{"compound": "Sc4FeZn3", "space_group": "P4/mmm", "method": "DFT-PBEsol", "lowest q = 0 optical phonon frequency ν_opt (minus sign if imaginary) [cm⁻¹]": 75.52}
{"compound": "Hf2TiBi", "space_group": "Cmcm", "method": "PET-MAD-S 1.6 (machine-learned potential)", "lowest q = 0 optical phonon frequency ν_opt (minus sign if imaginary) [cm⁻¹]": 44.70}
{"compound": "MgGa2S2Se2", "space_group": "P1", "method": "PET-OMat-S (machine-learned potential)", "lowest q = 0 optical phonon frequency ν_opt (minus sign if imaginary) [cm⁻¹]": 85.92}
{"compound": "C17H22B10", "space_group": "P-1", "system": "at 1.5 GPa", "method": "PET-OMAD-S+D3(BJ) (machine-learned potential)", "lowest q = 0 optical phonon frequency ν_opt (minus sign if imaginary) [cm⁻¹]": 46.55}
{"compound": "PdRuSi2", "space_group": "P4mm", "method": "DFT-PBEsol", "lowest q = 0 optical phonon frequency ν_opt (minus sign if imaginary) [cm⁻¹]": 137.4, "reflectance R at λ = 589 nm [%]": 51.37, "refractive index at a wavelength of 589 nm": 3.781, "optical constant k at λ = 589 nm": 2.871, "refractive index at a wavelength of 193 nm": 2.164, "optical constant k at λ = 193 nm": 2.397}
{"compound": "RbAgC2", "space_group": "P42/mmc", "method": "PET-OMAD-S (machine-learned potential)", "lowest q = 0 optical phonon frequency ν_opt (minus sign if imaginary) [cm⁻¹]": 29.30}
{"compound": "MgHg2STe2", "space_group": "Cm", "method": "DFT-PBEsol", "lowest q = 0 optical phonon frequency ν_opt (minus sign if imaginary) [cm⁻¹]": 23.17}
{"compound": "Hg4SeS3", "space_group": "Cmmm", "method": "SevenNet-0 (machine-learned potential)", "lowest q = 0 optical phonon frequency ν_opt (minus sign if imaginary) [cm⁻¹]": -152.4}